Computed values

We ran sX-LDA on Na<sub>2</sub>InGaSe<sub>4</sub> (Amm2, no. 38) (remark: doubtful) and found that its hole mass (harmonic mean over directions) is 1.372 m_e.
We ran PBEsol0 on In7GaTe3Se5 (P3m1) (at 1.5 GPa) and found that its theoretical smallest direct gap is 1.141 eV.
We ran DFT-HSE06 on AgBSe2 (I-42d) and found that its theoretical band gap is 2.68 eV.
We ran DFT-r2SCAN on Sc2HfZr2Co2 (P1) and found that its lattice constant a is 5.781 Å, its lattice constant b is 6.616 Å, its lattice constant c is 7.904 Å, its density is 6.954 g/cm³, its mean distance to the nearest neighbour is 2.579 Å and its shortest distance from Zr to its first shell of neighbours is 2.517 Å.
We ran PET-OMat-S (machine-learned potential) on CeCu2Sn2 (I4/mmm) and found that its formation energy is -0.35 eV/atom.
When VNbWRu<sub>3</sub> (P4mm, no. 99) (same cell size and shape as TaNbWRu<sub>3</sub>) is calculated with WC, the density of states within about 0.2 eV of the Fermi level is 0.916 states/eV per atom.
We ran DFT-PBEsol on AcFeO<sub>6</sub>I (P312, no. 149) and found that its magnetic moment is 0.00 μB/atom.
We ran vdW-DF3-opt1 on LaCuAuGa<sub>2</sub> (I-4m2, no. 119) and found that its formation energy is -0.56 eV/atom.
We ran HSEsol on IrB (Cmcm, no. 63) (under biaxial strain of +1.5% in the (010) plane) and found that its volume is 11.2 Å³/atom.
We ran r2SCAN+D3(BJ)-ATM on CaCu<sub>2</sub>O<sub>3</sub> (Pmmn, no. 59) (under biaxial strain of -1% in the (001) plane) and found that its density of states within about 0.4 eV of the Fermi level is 0.272 states/eV per atom, its energy relative to the unstrained cell is 1.455 meV/atom and its mean in-plane stress, positive in tension is -2.023 GPa.
When BaHfAsPO8 (Cm) (+2.4% biaxial strain in the (100) plane) is calculated with DFT-HSE06, the longest distance from P to its first shell of neighbours is 1.553 Å and the strain normal to the (100) plane is -1.680 %.
When In3GaP3Sb (Cm) (+1.5% uniaxial strain along [010]) is calculated with PET-OMAD-S (machine-learned potential), the energy relative to the unstrained cell is 1.107 meV/atom and the uniaxial stress, positive in tension is 0.966 GPa.
We ran DFT (LDA) on FePd<sub>2</sub>Rh (I-4m2, no. 119) and found that its density of states within about 0.2 eV of the Fermi level is 1.312 states/eV per atom, its mean Fermi velocity is 2.532 10⁵ m/s, its spin polarisation near the Fermi level is 10.46 %, its largest spin moment on one atom is 2.961 μB, its magnetocrystalline anisotropy (positive for an easy axis) is -0.183 meV/atom and its magnetocrystalline anisotropy per volume (positive for an easy axis) is -2.203 MJ/m³.
When TaTiSi (P4/nmm) (on the lattice of ZrTiSi) is calculated with HISS, the theoretical band gap is 0.00 eV.
When Sr<sub>2</sub>HfTiO<sub>6</sub> (P4/mmm, no. 123) (10 GPa) is calculated with DFT (LDA), the volume is 11.9 Å³/atom.
We ran HISS on BaCa<sub>2</sub>Zn<sub>11</sub> (Immm, no. 71) (shear strain of +2.25% between the [001] and [100] directions) and found that its theoretical band gap is 0.00 eV.
When Ga<sub>2</sub>Te<sub>5</sub> (I4/m, no. 87) (+1% [100] uniaxial strain) is calculated with DFT-r2SCAN, the volume is 33.1 Å³/atom.
When CaTe2O5 (C2/c) is calculated with MS1, the formation energy is -1.72 eV/atom.
We ran DFT-r2SCAN on Pb<sub>4</sub>CdS<sub>2</sub>Se<sub>3</sub> (R3m, no. 160) (2 GPa) and found that its volume is 26.1 Å³/atom.
When Ru<sub>5</sub>Au (P4/mmm, no. 123) is calculated with DFT-PBEsol, the density of states within about 0.2 eV of the Fermi level is 1.089 states/eV per atom, the shear modulus (Hill average) is 148.8 GPa, the Young's modulus (Hill average) is 381.8 GPa, the elastic constant C11 is 552.8 GPa, the elastic constant C12 is 123.0 GPa and the elastic constant C13 is 218.0 GPa.
We ran r2SCAN+SOC on RuCo<sub>2</sub>NiAl<sub>2</sub> (P3m1, no. 156) and found that its magnetic moment is 0.42 μB/atom.
We ran DFT-HSE06 on SrAg<sub>2</sub>SnS<sub>3</sub>Se (P1, no. 1) ([010] axis strained by +1.5%, remaining dimensions unchanged) (remark: doubtful: a control may not isolate what it is meant to, or may not be quite as described) and found that its theoretical band gap is 1.13 eV.
We ran DFT-HSE06 on PtNi<sub>7</sub> (P-6m2, no. 187) (under biaxial strain of -2.4% in the (0001) plane) and found that its theoretical band gap is 0.00 eV.
We ran Hartree-Fock on Ba<sub>2</sub>UCuO<sub>6</sub> (I4/m, no. 87) and found that its magnetic moment is 0.10 μB/atom.
When Co<sub>6</sub>BGa<sub>2</sub> (P-62m, no. 189) (AFM, alternating (0001) planes) is calculated with DFT (LDA), the magnetic moment is 0.00 μB/atom.
When C<sub>10</sub>H<sub>6</sub>Cl<sub>2</sub>N<sub>2</sub>S<sub>2</sub> (P-1, no. 2) (3 GPa) is calculated with rVV10, the theoretical band gap is 1.94 eV.
We ran DFT-r2SCAN on Mg<sub>5</sub>Y (C2/m, no. 12) and found that its volume is 24.4 Å³/atom.
When Pb<sub>4</sub>Hg<sub>2</sub>S<sub>5</sub>Se (P3m1, no. 156) is calculated with PET-OMat-S (machine-learned potential) (remark: without LO-TO splitting), the highest zone-center phonon is 244 cm-1.
When ZrCo<sub>5</sub>NiGe<sub>6</sub> (Cmm2, no. 35) (under biaxial strain of +1% in the (010) plane) is calculated with DFT-r2SCAN, the lattice constant a is 5.138 Å, the lattice constant b is 8.599 Å, the lattice constant c is 7.811 Å, the density is 8.473 g/cm³, the mean distance to the nearest neighbour is 2.458 Å and the shortest distance from Ge to its first shell of neighbours is 2.426 Å.
We ran DFT-r2SCAN on CoZr4N5 (I4/m) (spins ferromagnetic) and found that its volume is 11.7 Å³/atom.
When Ru<sub>3</sub>Al<sub>2</sub>Si (Cmmm, no. 65) (under biaxial strain of +3% in the (100) plane) is calculated with SCAN+rVV10, the volume is 13.1 Å³/atom.
We ran DFT-PBEsol on Sr<sub>5</sub>Bi<sub>2</sub>OTe (P4/mmm, no. 123) (4.5 GPa) and found that its electron effective mass is 0.15 m_e.